Calculated properties

Calculations on N2O adsorbate on the (101) surface of α-cristobalite SiO2 bearing 2.4 Me3SiO– and 2.4 OH groups per nm² (non-dissociative adsorption, θ = 0.61 nm⁻²) with r²SCAN+rVV10 (remark: one of several forms of this termination; at best metastable, as a reacted form is lower in r2SCAN+rVV10) yield a surface deformation energy of 0.04 eV, a ΔE_def of the adsorbate of 0.00 eV, an interaction energy between the deformed adsorbate and the deformed surface of -0.41 eV, a non-local dispersion part of the adsorption energy of -0.20 eV, a change in zero-point vibrational energy on adsorption of 0.03 eV and a highest normal-mode wavenumber of the adsorbate in the harmonic approximation of 2368 cm-1.
Calculations on N2O over fluorinated m-HfO2(001) (7.6 F_br per nm²) (non-dissociative adsorption, θ = 0.95 nm⁻²) with r²SCAN+rVV10 (remark: one of several forms of this termination; the surface is metastable, as it has a lower form) yield a surface deformation energy of 0.08 eV, a ΔE_def of the adsorbate of 0.02 eV, an interaction energy between the deformed adsorbate and the deformed surface of -0.69 eV, a non-local dispersion part of the adsorption energy of -0.19 eV, a change in zero-point vibrational energy on adsorption of 0.03 eV and a highest normal-mode wavenumber of the adsorbate in the harmonic approximation of 2367 cm-1.
Calculations on dicobalt hexacarbonyl tert-butylacetylene adsorbed on bare Ru(0001) (non-dissociative adsorption, θ = 0.63 nm⁻²) with r²SCAN+rVV10 (remark: partly dissociated, with a bond stretched by over 18%) yield a surface deformation energy of 0.98 eV, a ΔE_def of the adsorbate of 7.86 eV, an interaction energy between the deformed adsorbate and the deformed surface of -16.12 eV and a non-local dispersion part of the adsorption energy of -1.66 eV.
With r²SCAN+rVV10, we obtain for trimethylaluminum on Si(100)(2×1) with each dimer atom capped by one H (non-dissociative adsorption, θ = 0.85 nm⁻²) a surface deformation energy of 0.03 eV, a ΔE_def of the adsorbate of 0.05 eV, an interaction energy between the deformed adsorbate and the deformed surface of -0.59 eV and a non-local dispersion part of the adsorption energy of -0.30 eV.
With r²SCAN+rVV10, we obtain for RuCp2 adsorbed on Si0.5Ge0.5(100)-(2×1), with one H on each dimer atom (non-dissociative adsorption, θ = 0.82 nm⁻²) (remark: one random arrangement of the alloy) a surface deformation energy of 0.00 eV, a ΔE_def of the adsorbate of 0.00 eV, an interaction energy between the deformed adsorbate and the deformed surface of -0.54 eV and a non-local dispersion part of the adsorption energy of -0.43 eV.
Calculations on SiH4 on bare alpha-Al2O3(1-102) (non-dissociative adsorption, θ = 0.82 nm⁻²) with r²SCAN+rVV10 yield a surface deformation energy of 0.70 eV, a ΔE_def of the adsorbate of 1.94 eV, an interaction energy between the deformed adsorbate and the deformed surface of -3.54 eV, a non-local dispersion part of the adsorption energy of -0.22 eV, a change in zero-point vibrational energy on adsorption of 0.11 eV and a highest normal-mode wavenumber of the adsorbate in the harmonic approximation of 2242 cm-1.
With r²SCAN+rVV10, we obtain for B2H6 adsorbed on amorphous Si3N4 with 4.3 NH2 and 4.3 NH per nm² (coverage 0.86 per nm², intact) (remark: one small patch, and a learned potential made the glass; the surface is metastable, as it has a lower form; at best metastable, as a reacted form is lower in r2SCAN+rVV10) a surface deformation energy of 0.02 eV, a ΔE_def of the adsorbate of 0.01 eV, an interaction energy between the deformed adsorbate and the deformed surface of -0.42 eV and a non-local dispersion part of the adsorption energy of -0.22 eV.
Calculations on BH3 on the bare p(2×2)-reconstructed Ge(100) surface with buckled dimers (non-dissociative adsorption, θ = 0.78 nm⁻²) with r²SCAN+rVV10 yield a surface deformation energy of 0.27 eV, a ΔE_def of the adsorbate of 1.51 eV, an interaction energy between the deformed adsorbate and the deformed surface of -3.27 eV, a non-local dispersion part of the adsorption energy of -0.12 eV, a change in zero-point vibrational energy on adsorption of 0.07 eV and a highest normal-mode wavenumber of the adsorbate in the harmonic approximation of 2634 cm-1.
With r²SCAN+rVV10, we obtain for SiMe3(OMe) adsorbed on 4H-SiC(0001), with one OH on each top Si atom (non-dissociative adsorption, θ = 1.02 nm⁻²) (remark: an idealized termination) a surface deformation energy of 0.13 eV, a ΔE_def of the adsorbate of 0.03 eV, an interaction energy between the deformed adsorbate and the deformed surface of -0.71 eV and a non-local dispersion part of the adsorption energy of -0.35 eV.